DFT results

r2SCAN+rVV10 run on bare Ru(0001) surface, reaction Cu(hfac)2 → Cu(hfac)* + hfac* (Cu(hfac)2 = bis(hexafluoroacetylacetonato)copper) at a full inhibitor layer of aniline (bound by aniline → C6H6N* + ½ H2; 1.9 per nm²), 1.57 nm² of surface per supercell (remark: not checked against measurements; from a constrained structure, not a true saddle) finished: apparent barrier (transition state vs. separated reactants) = -2.52 eV, transition-state destabilization by the inhibitor (positive if raised), inhibited minus uninhibited surface at their respective best sites = 2.00 eV
rev-vdW-DF2//r2SCAN+rVV10 run on bare Cu(111) surface, reaction HfCl4 → HfCl4* (between the inhibitors) at a full inhibitor layer of phenylphosphonic acid (bound by PhPO3H2 → PC6H6O3* + ½ H2; 4.7 per nm²), less one molecule per cell,, 1.48 nm² of surface per supercell (remark: not checked against measurements; the inhibitors move aside, over an unknown barrier; the top may be a constrained point on the way into the layer) finished: apparent barrier (transition state vs. separated reactants) = -0.06 eV, ΔE‡ (from the adsorbed state) = 0.42 eV
transition-state theory on rev-vdW-DF2//r2SCAN+rVV10 run on (2×1) oxygen-covered W(110) surface (½ ML in threefold sites), reaction RuO4 → RuO3* + O*, at a gas pressure of 10 Pa, in a 1.13 nm² simulation cell (remark: this method missed its lab check on sticking probabilities; a bond of the adsorbed molecule is much longer than in the gas; a higher saddle may lie on the way; a lower path may exist; includes a rearrangement of the surface; other bonds change too; the product can fall back, so it assumes a further step that takes 1 s) finished: log10 of net reaction events per site per second at 150 °C, disregarding competing reactions = -0.3, log10 of net reaction events per site per second at 250 °C, disregarding competing reactions = -0.2, log10 of net reaction events per site per second at 350 °C, disregarding competing reactions = -0.1, log10 of net reaction events per site per second at 450 °C, disregarding competing reactions = -0.1
transition-state theory on r2SCAN+rVV10 run on Si(100)-(2×1), with one H on each dimer atom, reaction Hf(OiPr)4 → HfC12H28O4(H)* (in which the surface's Si-H bond parts, with what it took from the surface in brackets; Hf(OiPr)4 = tetraisopropoxohafnium), 2.36 nm² cell, gas at 10 Pa (remark: this method missed its lab check on sticking probabilities; with estimated vibrations) finished: log10 A (s⁻¹), reaction from the adsorbed state, 250 °C = 11.9, log k (base 10, k in s⁻¹) for the surface reaction from the adsorbed state at 250 °C = 3.0